First-principles data

YNiC2 [Amm2], r2SCAN structure, axes a < b < c by r²SCAN (remark: the lattice has imaginary phonons at 295 K in one or more functionals) → ballistic conductance per unit area across the (001) plane 0.186 ×10¹⁵ S/m², ballistic conductance per unit area across the (100) plane 0.573 ×10¹⁵ S/m², ballistic conductance per unit area across the (010) plane 0.277 ×10¹⁵ S/m², ballistic conductance per unit area across the (110) plane 0.458 ×10¹⁵ S/m², ballistic conductance per unit area across the (101) plane 0.498 ×10¹⁵ S/m², ballistic conductance per unit area across the (011) plane 0.246 ×10¹⁵ S/m²
HfAu [P4/nmm], r2SCAN structure by HSE → ballistic conductance per unit area across the (001) plane 0.344 ×10¹⁵ S/m², ballistic conductance per unit area across the (100) plane 0.581 ×10¹⁵ S/m², ballistic conductance per unit area across the (110) plane 0.550 ×10¹⁵ S/m², ballistic conductance per unit area across the (101) plane 0.547 ×10¹⁵ S/m², ballistic conductance per unit area across the (111) plane 0.525 ×10¹⁵ S/m²
As2LuNi4 [P4_2/mnm], cell and coordinates from the r²SCAN meta-GGA by HSE → ballistic conductance per unit area across the (001) plane 0.509 ×10¹⁵ S/m², ballistic conductance per unit area across the (100) plane 0.440 ×10¹⁵ S/m², ballistic conductance per unit area across the (110) plane 0.458 ×10¹⁵ S/m², ballistic conductance per unit area across the (101) plane 0.498 ×10¹⁵ S/m², ballistic conductance per unit area across the (111) plane 0.489 ×10¹⁵ S/m²
V5SiB2 [I4/mcm], r2SCAN structure by LAK → ballistic conductance per unit area across the (001) plane 0.484 ×10¹⁵ S/m², ballistic conductance per unit area across the (100) plane 0.432 ×10¹⁵ S/m², ballistic conductance per unit area across the (110) plane 0.425 ×10¹⁵ S/m², ballistic conductance per unit area across the (101) plane 0.438 ×10¹⁵ S/m², ballistic conductance per unit area across the (111) plane 0.437 ×10¹⁵ S/m²
BaIn2Pt [Cmcm], relaxed using the r2SCAN functional, a the shortest axis and b the longest by r²SCAN+SOC → ballistic conductance per unit area across the (111) plane 0.330 ×10¹⁵ S/m²
BaHg2Tl2 [P42/mnm], r2SCAN structure by r²SCAN+SOC → ballistic conductance per unit area across the (001) plane 0.253 ×10¹⁵ S/m², ballistic conductance per unit area across the (100) plane 0.165 ×10¹⁵ S/m², ballistic conductance per unit area across the (110) plane 0.160 ×10¹⁵ S/m², ballistic conductance per unit area across the (101) plane 0.247 ×10¹⁵ S/m², ballistic conductance per unit area across the (111) plane 0.239 ×10¹⁵ S/m²
SbSnTi [Fddd], relaxed using the r2SCAN functional, a the shortest axis and c the longest by GGA-PBEsol → ballistic conductance per unit area across the (111) plane 0.379 ×10¹⁵ S/m²
CaLiPb [P-6m2], cell and coordinates from the r²SCAN meta-GGA by LAK → ballistic conductance per unit area across the (0001) plane 0.190 ×10¹⁵ S/m², ballistic conductance per unit area across the (10-10) plane 0.217 ×10¹⁵ S/m², ballistic conductance per unit area across the (11-20) plane 0.223 ×10¹⁵ S/m², ballistic conductance per unit area across the (10-11) plane 0.218 ×10¹⁵ S/m²
barium (Ba) [Cmcm], relaxed using the r2SCAN functional, a the shortest axis and b the longest by GGA-PBEsol (remark: the structure isn't fully relaxed; the lattice has imaginary phonons at 295 K in one or more functionals) → ballistic conductance per unit area across the (001) plane 0.214 ×10¹⁵ S/m², ballistic conductance per unit area across the (100) plane 0.230 ×10¹⁵ S/m², ballistic conductance per unit area across the (010) plane 0.212 ×10¹⁵ S/m², ballistic conductance per unit area across the (110) plane 0.226 ×10¹⁵ S/m², ballistic conductance per unit area across the (101) plane 0.240 ×10¹⁵ S/m², ballistic conductance per unit area across the (011) plane 0.229 ×10¹⁵ S/m²
C54-titanium disilicide, a < b < c by HSE (remark: not checked against measurements) → ballistic conductance per unit area across the (001) plane 0.522 ×10¹⁵ S/m², ballistic conductance per unit area across the (100) plane 0.645 ×10¹⁵ S/m², ballistic conductance per unit area across the (010) plane 0.580 ×10¹⁵ S/m², ballistic conductance per unit area across the (110) plane 0.633 ×10¹⁵ S/m², ballistic conductance per unit area across the (101) plane 0.620 ×10¹⁵ S/m², ballistic conductance per unit area across the (011) plane 0.599 ×10¹⁵ S/m²
MoNiP2 [P6_3/mmc], cell and coordinates from the r²SCAN meta-GGA by r²SCAN+SOC → ballistic conductance per unit area across the (0001) plane 0.349 ×10¹⁵ S/m², ballistic conductance per unit area across the (10-10) plane 0.353 ×10¹⁵ S/m², ballistic conductance per unit area across the (11-20) plane 0.346 ×10¹⁵ S/m², ballistic conductance per unit area across the (10-11) plane 0.357 ×10¹⁵ S/m²
Ga2NiY [Cmcm], relaxed using the r2SCAN functional, a the shortest axis and b the longest by r²SCAN → ballistic conductance per unit area across the (111) plane 0.487 ×10¹⁵ S/m²